Calculated properties

r2SCAN meta-GGA run on Cu5Au2Ga2 [P-1] finished: mean Bader basin volume (Cu) = 12.2 Å³, mean Bader basin volume (Au) = 19.9 Å³, mean Bader basin volume (Ga) = 12.9 Å³
r²SCAN+rVV10 run on Ca4As3 [Pbam] finished: mean Bader basin volume (Ca) = 14.8 Å³, mean Bader basin volume (As) = 39.7 Å³
r²SCAN+rVV10 run on Rb4HgBr6 [R-3c] finished: mean Bader basin volume (Rb) = 28.4 Å³, mean Bader basin volume (Hg) = 21.1 Å³, mean Bader basin volume (Br) = 40.8 Å³
r2SCAN meta-GGA run on Sr3Ga9Al2 [Immm] finished: mean Bader basin volume (Sr) = 18.6 Å³, mean Bader basin volume (Ga) = 22.6 Å³, mean Bader basin volume (Al) = 17.6 Å³
r²SCAN+rVV10 run on C7H13BCl3NTi [P21] finished: mean Bader basin volume (N) = 11.2 Å³, mean Bader basin volume (H) = 7.0 Å³, mean Bader basin volume (Ti) = 9.0 Å³, mean Bader basin volume (B) = 2.8 Å³, mean Bader basin volume (C) = 10.5 Å³, mean Bader basin volume (Cl) = 32.8 Å³
r²SCAN+rVV10 run on Ca6PtTe2 [P-62m] finished: mean Bader basin volume (Ca) = 17.1 Å³, mean Bader basin volume (Pt) = 60.6 Å³, mean Bader basin volume (Te) = 51.8 Å³
r²SCAN+rVV10 run on C9H11ClN4 [P-1] finished: mean Bader basin volume (C) = 8.3 Å³, mean Bader basin volume (H) = 6.7 Å³, mean Bader basin volume (N) = 16.0 Å³, mean Bader basin volume (Cl) = 30.0 Å³
r²SCAN+rVV10 run on La2SnBi5 [Cmmm] finished: mean Bader basin volume (La) = 23.8 Å³, mean Bader basin volume (Sn) = 30.3 Å³, mean Bader basin volume (Bi) = 32.9 Å³
r2SCAN meta-GGA run on Bi3ReO8 [I213] finished: mean Bader basin volume (Bi) = 19.9 Å³, mean Bader basin volume (Re) = 11.0 Å³, mean Bader basin volume (O) = 15.4 Å³
r2SCAN meta-GGA run on LaYPd2In4 [Amm2] finished: mean Bader basin volume (La) = 22.9 Å³, mean Bader basin volume (Y) = 17.6 Å³, mean Bader basin volume (Pd) = 23.5 Å³, mean Bader basin volume (In) = 24.0 Å³
r2SCAN meta-GGA run on Gd6MnSi2S14 [P3] finished: mean Bader basin volume (Gd) = 16.6 Å³, mean Bader basin volume (Mn) = 11.0 Å³, mean Bader basin volume (Si) = 5.3 Å³, mean Bader basin volume (S) = 26.3 Å³
r2SCAN meta-GGA run on Ce3As2N2 [C2/m] finished: mean Bader basin volume (Ce) = 18.8 Å³, mean Bader basin volume (As) = 30.9 Å³, mean Bader basin volume (N) = 13.8 Å³
r2SCAN meta-GGA run on MnRuIrAl [F-43m] finished: mean Bader basin volume (Mn) = 9.4 Å³, mean Bader basin volume (Ru) = 17.9 Å³, mean Bader basin volume (Ir) = 21.7 Å³, mean Bader basin volume (Al) = 4.7 Å³
r²SCAN+U run on Mg2MnO3 [Immm] finished: mean Bader basin volume (Mg) = 4.6 Å³, mean Bader basin volume (Mn) = 9.2 Å³, mean Bader basin volume (O) = 13.7 Å³
r2SCAN meta-GGA run on Fe3Rh4Al [Pmmm] finished: mean Bader basin volume (Fe) = 10.2 Å³, mean Bader basin volume (Rh) = 17.7 Å³, mean Bader basin volume (Al) = 5.3 Å³
r2SCAN meta-GGA run on Ca6BiO8 [Fm-3m] finished: mean Bader basin volume (Ca) = 12.0 Å³, mean Bader basin volume (Bi) = 14.9 Å³, mean Bader basin volume (O) = 17.0 Å³